| compound | symmetry | case | theory | remark | result |
|---|---|---|---|---|---|
| O vacancy with added H near the interface of monoclinic HfO2(001) on amorphous SiO2 | - | at a depth of 0.5 Å in monoclinic HfO2 from interface 2 | HISS | one site in one model; a metastable level in HSE06; the same calculation in HSE06 missed its lab check | Et − EV (+1/0, m-HfO2) 5.19 eV; Et − EV (0/-1, m-HfO2) 4.66 eV |
| Re solute atom at the Σ3 (112) symmetric tilt grain boundary about [1-10] in fcc Cu | - | one solute per 0.63 nm² of boundary area | DFT (r2SCAN) | not checked against measurements | free-surface segregation energy, ΔE_seg^FS, relative to substitutional solute in bulk Cu, with the solute where cleavage leaves it (negative = segregation favored) 0.59 eV |
| BCl3 on AlN(10-10) with NH2 on all top Al sites and H on all top N sites, one per site | - | coverage 1.08 × 10¹⁴ cm⁻², molecular state | rev-vdW-DF2//r²SCAN+rVV10 | not checked against measurements | adsorbate binding energy Eb (more negative = stronger binding) -1.57 eV |
| amorphous In-Ga-Zn-O (In:Ga:Zn = 1:2:1) | - | O atom (bonded to 2 In and 1 Ga; 3.52 Å from the defect) at interstitial H (charge -1; as H on metal; nearest metals Ga at 1.6 Å, Zn at 2.6 Å, Ga at 2.8 Å, Zn at 2.9 Å and In at 3.0 Å) | HSE06 on r²SCAN geometries | such values missed their lab check; a learned potential made the glass; usually not the lowest form at this charge; includes a lasting rearrangement of the glass | ¹⁷O quadrupolar coupling constant C_Q 5.13 MHz |
| monoclinic HfO2 | P21/c, No. 14 | Zr–S defect pair (Zr_{Hf}–S_{O}), charge -1, spin 1/2, on the O site with 3 Hf at a mean 2.08 Å, about C1 symmetry, nucleus: O with 3 Hf at 2.13 to 2.25 Å and 1 Zr at 2.18 Å, 2.18 Å from the atom with the most spin | DD-PBE0 on HSE06 geometries | - | isotropic ¹⁷O hyperfine constant A_iso 1.12 MHz; axial component of the ¹⁷O hyperfine tensor, (A∥ − A_iso)/2 -6.19 MHz; quadrupolar coupling constant χ of oxygen-17 -0.50 MHz; Voronoi spin population of the atom 0.069 electrons |
| amorphous SiO2 with 2.1 OSiMe3 and 2.1 OH per nm² | - | O atom (bonded to C and Si of the surface) of reacted atomic O (turned into CH3O (with CH3 from the slab, on Si)), coverage 0.69 per nm² | r²SCAN+rVV10 | one small patch, and a learned potential made the glass; the surface is metastable, as it has a lower form; other products may be lower | d(O–C_surf) 1.42 angstrom; d(O–Si_surf) 1.64 angstrom; height h above the top non-H atom of the adsorbate-free slab -0.6 angstrom |
| cubic Y2O3 | Ia-3 | Si on Y's site next to Si on Y's site, charge +2, on the Y site with 6 O at 2.25 to 2.33 Å, atom: O with 1 Si at 1.66 Å and 2 Y at 2.30 to 2.32 Å, 1.7 Å from the defect | HSE06 ΔSCF on r²SCAN geometries | such values missed their lab check | O 1s core-level binding energy shift from the defect-free crystal 1.21 eV |
| initially bare Mo(100), then modified (added S: 7.6 per nm²) | - | recoil ejection of Mo from the surface, kick along the outward normal to the Mo atom, which has 9 Mo-Mo and 4 Mo-S bonds to the surface and lies 1.25 Å below the highest atom, 0.79 nm² cell at 0 K, one trajectory after a recoil of 8.432 eV | r²SCAN molecular dynamics | - | force on Mo at 135.08 fs (positive back toward the surface) 1.24 eV/Å; force on Mo at 177.55 fs (positive back toward the surface) 0.79 eV/Å; force on Mo at 237 fs (positive back toward the surface) 0.22 eV/Å |
| (O2)_i in low-density a-InGaZnO4 (ρ = 5.24 g cm⁻³) | - | averaged over sites bordering voids | r²SCAN + transition-state theory | a learned potential made the glass; not checked against measurements; only 4 of 8 sites gave a value; it may sooner change its charge at most sites; a lower hop is often missed; one hop doesn't show how mobile it is | log10 rate of the lowest-barrier O2 diffusion hop, in s⁻¹, charge state 0, T = 100 °C -12.8; log10 rate of the lowest-barrier O2 diffusion hop, in s⁻¹, charge state 0, T = 250 °C -6.1; log10 rate of the lowest-barrier O2 diffusion hop, in s⁻¹, charge state 0, T = 400 °C -2.3 |
| adsorbate-free β-Si3N4(10-10) | - | C atom (bonded to 3 H and C) of intact adsorbed acetic acid, coverage = 0.76/nm2 | PBEsol ΔSCF on r²SCAN+rVV10 geometries | not checked against measurements; at best metastable, as a reacted form is lower; a bond of the surface opens | C 1s BE shift (reference: C attached to C and 3 H in AcOH vapor) -1.61 eV |
| Pd | Fm-3m | in tension along [100], other stresses relaxed | RPBE | - | σ_true at 1% tensile strain 0.63 GPa; σ_true at 2.5% tensile strain 1.66 GPa; σ_true at 5% tensile strain 3.39 GPa |
| the aqueous cleavage of the Mo-O bond of MoO2(OH)-OMoO2OH (a cluster model of MoO3) by HF with H3O⁺ | - | 3 further explicit waters, etchant at 1 mol/L, its parts already together, a path on which the metal first binds the new group | r²SCAN-D4/SMD//B3LYP-D4 | this method missed its lab check; includes the metal's uptake of water; the metal may hold too few waters; forms with a further bridge, which can be much lower, were left out | free energy of the Mo–F bond-forming transition state TS1 relative to the isolated reactants at 25 °C 21.5 kJ/mol; ΔG(INT1) at 25 °C relative to separated reactants (scissile bond intact, incoming non-water ligand coordinated to the metal) -13.9 kJ/mol; G_rel of intermediate 2 after coordination of a new non-water ligand to the metal and before bond cleavage (25 °C, reference: separated reactants) 16.2 kJ/mol; free energy of the product complex with respect to the isolated reactants at 25 °C 4.2 kJ/mol |
| hexafluorobutadiene adsorbed on GaN(0001), with OH on three in four of the top Ga atoms and H2O on the rest | - | coverage 0.95 × 10¹⁴ cm⁻², molecular state | RPBE-D3//r²SCAN+rVV10 | not checked against measurements; the slab has an unscreened polarization field; the surface is metastable, as it has a lower form; at best metastable, as a reacted form is lower in r2SCAN+rVV10 | adsorbate binding energy Eb (more negative = stronger binding) -0.28 eV |
| amorphous In-Ga-Zn-O (In:Ga:Zn = 3:2:1) | - | O atom (bonded to 2 In, 1 Ga and 1 Zn; 2.52 Å from the defect) at an O vacancy holding one H (charge -1; as H on metal; the missing O was bonded to 1 In, 2 Ga and 1 Zn; nearest metals Ga at 1.8 Å, In at 1.9 Å, Ga at 2.3 Å, Zn at 2.3 Å and Ga at 3.5 Å) | DFT (r2SCAN) | such values missed their lab check; a learned potential made the glass; metals trap two of the electrons, and in HSE06 such forms are almost never as stable as charge +1 | ¹⁷O quadrupolar coupling constant C_Q 2.36 MHz; quadrupole asymmetry parameter η 0.14 |
| gas-phase protolysis Sc(Me-amd)Cp2 + CH3OH → Sc(Me-amd)(CH3O)Cp + CpH | - | Me-amd: N,N'-dimethylacetamidinate | PBE0-D3(BJ)//ωB97X-D3(BJ) | the same calculation in ωB97M-V missed its lab check on transition metals' reaction enthalpies | 298 K reaction enthalpy 21.9 kJ/mol |
| wurtzite ZnO | P63mc, No. 186 | Sn–N defect pair (Sn_{Zn}–N_{O}), charge +1, Cs symmetry, local vibrational mode: the only one found about its light atoms, mainly a stretch of Sn-N | PBEsol at r²SCAN's lattice | its lab check passed, but had no case like this | ω_harm 693 cm^-1 |
| antiparallel bilayer of H-WTe2 on GaS in AbbA AcA stacking | - | bottom-up stacking notation, uppercase anions, strained into a commensurate 1×1 cell | HSE06-D3(BJ) on r²SCAN+rVV10 geometries | not checked against measurements; sensitive to the layer spacing, which this method didn't relax | total energy minus that of the AbbA BaB structure 123.83 meV per unit cell |
| β-Ga2O3 | - | Si–Li defect pair (Si_{Ga}–Li_{Ga}), charge -1, at a 4-fold site of Ga and a 6-fold site of Ga, C1 symmetry, local vibrational mode: the 2nd highest of 4, mainly a stretch of O-Si | DFT (r2SCAN) | its lab check passed, but had no case like this | ω_harm 872 cm^-1; harmonic vibrational frequency with silicon-30 substituted for the defect's silicon-28 atom 862 cm^-1; harmonic vibrational frequency with ¹⁸O substituted for ¹⁶O at an O site 1.66 Å from the defect Si atom 856 cm^-1 |
| O vacancy with added H and F near the interface of Si4O5N2 on Si(001) | - | 0.3 Å from interface 1 on the amorphous Si4O5N2 side | TASK | one site in one model; shallow levels aren't counted; its depth differs with its charge | Fermi-level-independent charge state within the band gap of Si 0.00 e |
| In2O3 in the Ia-3 structure with 1.56% substitution of In by Zr (4.8×10²⁰ cm⁻³) | - | periodically repeated neutral dopants, site with 6 O neighbors and point symmetry 2, r2SCAN lattice constants of the pristine host, no SOC | TASK on r²SCAN geometries | not checked against measurements; another form is close in energy, and other methods may prefer it | mean height above the valence-band top of the Zr d level resonant with the conduction band 5.84 eV; lowest energy of the zirconium d level in the conduction band, referenced to the top of the valence band 5.47 eV; upper edge of the zirconium d resonance in the conduction band with respect to the valence-band maximum 6.30 eV; occupancy of the Zr d level in the conduction band 0.0 %; percentage zirconium character of the resonant Zr d level in the conduction band 42 % |
| bixbyite In2O3 | Ia-3, No. 206 | Ti–Mg defect pair (Ti_{In}–Mg_{In}), 0 charge state, at the In site coordinated by 6 O (2.18 Å) and the one coordinated by 6 O (2.13–2.23 Å) | DFT (r2SCAN) | such values missed their lab check | initial-state O 1s BE shift vs. pristine bulk (one atom, 3.0 Å from defect center) 0.07 eV; mean initial-state O 1s binding energy shift of 2 atoms at 3.5 Å from the defect centre, relative to the pristine crystal -0.50 eV; initial-state O 1s BE shift vs. pristine bulk (one atom, 3.6 Å from defect center) 0.07 eV |
| (2×1) Si(100) with one hydrogen atom chemisorbed on each atom of the surface dimers | - | etch step F2(g) → F (on a further Si and a further Si) + F (on the site's neighbour Si), with the surface's Si-Si parted (the first reaction of F2 near the Si-Si dimer bond of (*Si)2(*SiH)SiH; biaxially strained by -2%), simulation cell of 1.14 nm² | HSE06-D3(BJ)//r²SCAN+rVV10 | not checked against measurements | E_rxn (product minus isolated reactants) -5.65 eV |
| Ni3Si | Pm-3m, No. 221 | Ir interstitial (Ir_{i}) | RPBE on r²SCAN geometries | not checked against measurements; it pushes an atom of Ni off its site | Ir defect formation energy (reference: elemental bulk Ir) 3.42 eV |
| unsupported orthorhombic GeO2(001) film (α-PbO2 type, Pbcn, 6 cation layers) | - | indices based on a 4.3 × 5.3 × 4.8 Å unit cell, 2×1 supercell, coverage of 5 H2O per 46 Å² on each side | PBEsol on r²SCAN+rVV10 geometries | the same calculation in r2SCAN+rVV10 missed its lab check | surface energy per unit area (mean of both faces, relative to the crystal and free H2O at 0 K) -0.86 J m⁻²; ΔE_ads per H2O vs. the bare slab (exothermic if negative) -1.197 eV |